Calculations on V_O + N near the interface of a-HfO2 on a-SiO2 (at a depth of 1.2 Å in amorphous HfO2 from interface 1) with HSE (remark: one site in one model; a metastable level; a nearby site is lower; a lower state of another sort isn't counted; includes a wider rearrangement of the stack; an unsure charge correction; this method missed its lab check) yield a +4/+3 trap level above the valence band edge of amorphous HfO2 of 1.71 eV.